DFT results

[HSE06] Al4CaBaO8 (space group Pm): volume = 11.3 Å³ per atom